the oxidation of the Si-Si bond in the silicon cluster model SiH₂F-SiH₃ by aqueous H₂O₂/NH₃ (multi-step oxidation pathway, 3 extra explicit waters, 1 mol L⁻¹ pre-associated etchant) was studied in PBE0-D3(BJ)/SMD//B3LYP-D4 (remark: this method missed its lab check), where its complexation free energy at 25 °C (reactant complex minus separated reactants) equals 22.3 kJ/mol, its Gibbs free energy of the first transition state (Si-O bond formation and 2 H transfers) relative to the separated reactants at 25 °C equals 23.8 kJ/mol, its ΔG(separated reactants → intermediate adduct) at 25 °C equals 1.5 kJ/mol, its second transition-state free energy at 25 °C for silicon–oxygen bond formation with hydrogen transfer and cleavage of the Si–Si and O–O bonds, referenced to infinitely separated reactants equals 21.9 kJ/mol and its ΔG(separated reactants → product complex) at 25 °C equals -499.7 kJ/mol. Within r2SCAN-D4/SMD//B3LYP-D4, the oxidation of the Si-Si bond in the SiF₃-Si(GeH₃)₃ cluster (a model for SiGe) by CH3C(O)OOH in aqueous medium (multistep oxidation in 1 M etchant with 3 extra explicit solvent waters) (remark: this method missed its lab check) is found to have a complexation free energy at 25 °C (reactant complex minus separated reactants) of 28.8 kJ/mol, a ΔG_TS1 referenced to the separate reactants (Si–O bond making and H transfer, T = 25 °C) of 33.2 kJ/mol, a ΔG(separated reactants → intermediate adduct) at 25 °C of 19.8 kJ/mol, a second transition-state free energy at 25 °C for silicon–oxygen bond formation with hydrogen transfer and cleavage of the Si–Si and O–O bonds, referenced to infinitely separated reactants of 8.3 kJ/mol and a ΔG(separated reactants → product complex) at 25 °C of -483.1 kJ/mol. Si-O bond cleavage of Si(OH)₂-O in ring Si(OH)₂O(SiH₂O) (strained-SiO₂ cluster model) by H2O with NH₃ assistance, in aqueous solution (3 additional explicit water molecules, 1 M etchant, associative mechanism) was studied in PBE0-D3(BJ)/SMD//B3LYP-D4 (remark: this method missed its lab check), where its complexation free energy at 25 °C (reactant complex minus separated reactants) equals -2.0 kJ/mol, its ΔG_TS1 referenced to the separate reactants (Si–O bond making and H transfer, T = 25 °C) equals 22.6 kJ/mol, its ΔG(separated reactants → intermediate adduct) at 25 °C equals -27.6 kJ/mol, its relative free energy of TS2 at 25 °C (Si-O cleavage, separated reactants taken as zero) equals -20.1 kJ/mol and its ΔG(separated reactants → product complex) at 25 °C equals -87.2 kJ/mol. Within r2SCAN-D4/SMD//B3LYP-D4, the aqueous ScCl₂(H₂O)-NHSc(OH)₂(H₂O) + HF₂⁻ reaction (Sc–N cleavage, ScN cluster model) (3 added explicit waters, c(etchant) = 1 mol/L, via initial addition of the new group to the metal) (remark: this method missed its lab check; includes the metal's uptake of water; the metal may hold too few waters; forms with a further bridge, which can be much lower, were left out) is found to have a complexation free energy at 25 °C (reactant complex minus separated reactants) of -99.9 kJ/mol, a Gibbs free energy of the first transition state (Sc-F bond formation) relative to the separated reactants at 25 °C of -65.3 kJ/mol, a free energy of intermediate 1 (bond not yet cleaved, new ligand other than water bound to the metal) at 25 °C with respect to the separated reactants of -137.3 kJ/mol, a Gibbs energy of the Sc–F bond-forming transition state (TS2) at 25 °C measured from the reactants at infinite separation of -99.3 kJ/mol, a ΔG(separated reactants → Int2) at 25 °C, with the bond still intact and a new ligand other than water on the metal of -159.5 kJ/mol and a ΔG(separated reactants → product complex) at 25 °C of -228.0 kJ/mol.